At the HSE06 on r²SCAN geometries level, an In atom (bonded to 6 O; 2.81 Å from the defect) at an O vacancy holding two H (charge +2; as one H on metal and a hydroxyl; the missing O was bonded to 2 In and 2 Zn; nearest metals In at 1.9 Å, In at 2.1 Å, Zn at 2.4 Å, Zn at 3.1 Å and Ga at 3.6 Å) in a-InGaZnO₄ at a low density of 5.53 g/cm³ (remark: such values missed their lab check, which had only other elements; a learned potential made the glass) shows a quadrupole coupling C_Q of ¹¹⁵In of 223 MHz.
According to optB88-vdW//rev-vdW-DF2, the CHOH* fragmentation step giving CH* + OH* on an Ru(10-11) slab (remark: the same calculation in rev-vdW-DF2 missed its lab check) has an activation barrier from the adsorbed reactant of 0.23 eV.
According to r²SCAN+rVV10 on r²SCAN geometries, one impact of a neutral 25 eV Ar atom on amorphous SiO₂ with free OH at a surface density of 1.4 groups/nm² (incident along the normal, aimed at a point 0.1 Å from the middle of the widest gap between the top atoms, on a line that passes 0.78 Å from O 3.4 Å below the top and 1.48 Å from Si 3.7 Å below the top, slab at 0 K, at the moment of the greatest force on the projectile) (remark: not checked against measurements; one trajectory, not a mean; a learned potential made the glass) has a potential energy (relative to the slab at rest and the projectile far away) of 7.96 eV.